Calculated properties

trigonal Br6MoNaTl in P-31c, trigonal by r2SCAN+U+rVV10 -> distance to the next valence band of its spin 0.70 eV
rhombohedral Li4PuS8Sc3 in R-3m, rhombohedral by DFT-r2SCAN -> hole mass (in the ab plane) 4.6 m_e